First-principles data

With AM05, we obtain for ScRhZnCd3 [R3m] (remark: doubtful: the cell and its end members may not have kept one structure) a formation energy referenced to the F-43m phases of ScRhZn4 and ScRhCd4 of 32.28 meV per atom.

Calculations on ScRhZn2Cd2 [Imm2] with AM05 (remark: doubtful: the cell and its end members may not have kept one structure) yield a formation energy referenced to the F-43m phases of ScRhZn4 and ScRhCd4 of 49.12 meV per atom.